Computed values

We ran HSE06 on r2SCAN geometries on a Ga atom (bonded to 5 O; to 6 O without the defect; 2.13 Å from the defect) at an O vacancy (charge +2; the missing O was bonded to 2 In and 1 Ga; nearest metals Ga at 2.1 Å, In at 2.5 Å, In at 2.5 Å, Ga at 2.6 Å and Ga at 3.3 Å) in amorphous-phase InGaZnO₄ (remark: such values missed their lab check; a learned potential made the glass) and found that its ⁷¹Ga C_Q is 18.1 MHz.

We ran HSE06 on r2SCAN geometries on a Ga atom (bonded to 5 O; to 4 O without the defect; 3.77 Å from the defect) at an O vacancy holding one H (charge +1; as H on metal; the missing O was bonded to 3 Ga; nearest metals Ga at 1.7 Å, Ga at 1.9 Å, Ga at 2.1 Å, Ga at 3.3 Å and Ga at 3.4 Å) in amorphous-phase Ga₂O₃ (remark: such values missed their lab check; a learned potential made the glass) and found that its ⁷¹Ga C_Q is 8.1 MHz.

When a Ga atom (bonded to 4 O at 1.83 to 1.88 Å) in amorphous 1:1:4 indium-gallium-zinc oxide (quenched structure 1, no defects) is calculated with HSE06 on r2SCAN geometries (remark: such values missed their lab check; a learned potential made the glass), the ⁷¹Ga C_Q is 13.6 MHz.